Within RPBE//rev-vdW-DF2, the reaction HCHO* → CH2* + O* on Rh(111) precovered with 1.9 (EtCp) per nm² (1.57 nm² cell) (remark: the clean surface's cell may differ in width) is found to have an energy of the transition state less that on the clean surface, both relative to the gas of -0.17 eV.
Within optB88-vdW//rev-vdW-DF2, the elementary step SiH3Cl* → SiH3* + Cl* on the Si termination of NbSi2(10-12) at 6.5 nm⁻² Br precoverage (surface cell area 1.53 nm²) (remark: the same calculation in rev-vdW-DF2 missed its lab check on clean surfaces' barriers; the surface itself rearranges; only an estimate, as no saddle converged; it binds differently on the clean surface) is found to have an energy of the transition state less that on the clean surface, both relative to the gas of 1.35 eV.
the reaction CH3OH* → CH2OH* + H* on Mo(110) precovered with 1.1 PhMe per nm² (1.75 nm² cell) was studied in r2SCAN+rVV10//rev-vdW-DF2 (remark: the same calculation in rev-vdW-DF2 missed its lab check on clean surfaces' barriers; the clean surface's cell may differ in width), where its energy of the transition state less that on the clean surface, both relative to the gas equals 0.10 eV.
Within rev-vdW-DF2, the reaction Ni(iPr-amd)2* → Ni(CH3CH(CH3)NC(CH3)NC(CH3)CH3)(iPr-amd)* + H* on Al/Ni-terminated NiAl(110) precovered with 21.9 Ni per nm² (1.64 nm² cell, iPr-amd: N,N'-diisopropylacetamidinate) (remark: this method missed its lab check on clean surfaces' barriers; the program warned about an electronic state; the clean surface was searched harder than the layer; it binds differently on the clean surface) is found to have an energy of the transition state less that on the clean surface, both relative to the gas of -2.52 eV.
the reaction Ir(cod)(Cp)* → Ir(cyclo[CCHCHCHCH])(cod)* + H* on Ir(211) precovered with 1.6 (Cp) per nm² (1.82 nm² cell, cod: 1,5-cyclooctadiene) was studied in r2SCAN+rVV10//rev-vdW-DF2 (remark: the same calculation in rev-vdW-DF2 missed its lab check on clean surfaces' barriers; the barrier may be far too high, as the path may not begin at the reactant's lowest pose; the clean surface was searched harder than the layer; the clean surface's value is doubtful; it binds differently on the clean surface), where its energy of the transition state less that on the clean surface, both relative to the gas equals 0.58 eV.
the reaction SiF4* → SiF3* + F* on Si-terminated PtSi(011) (axes b < a < c) precovered with 10.1 Si per nm² (1.58 nm² cell) was studied in r2SCAN+rVV10//rev-vdW-DF2 (remark: the same calculation in rev-vdW-DF2 missed its lab check on clean surfaces' barriers; the clean surface was searched harder than the layer), where its energy of the transition state less that on the clean surface, both relative to the gas equals 0.01 eV.
SiH3Cl* → SiH3* + Cl*, Co/Si-terminated CoSi(100), 2.6 acac nm⁻² precoverage (1.56 nm² cell, acac: acetylacetonate) was studied in rev-vdW-DF2 (remark: this method missed its lab check on clean surfaces' barriers; the barrier may be too high, as the path starts above the reactants' lowest state; the clean surface's cell may differ in width), where its energy of the transition state less that on the clean surface, both relative to the gas equals 1.35 eV.
the reaction RuO(chd)* → Ru(chd)* + O* on Ru(10-15) precovered with 11.8 O per nm² (1.35 nm² cell, chd: 1,3-cyclohexadiene) was studied in r2SCAN+rVV10//rev-vdW-DF2 (remark: the same calculation in rev-vdW-DF2 missed its lab check on clean surfaces' barriers; the layer rearranges into a higher form than its reference, and a lower one may exist; the search may have missed a lower arrangement of the layer; it binds differently on the clean surface), where its energy of the transition state less that on the clean surface, both relative to the gas equals 2.84 eV.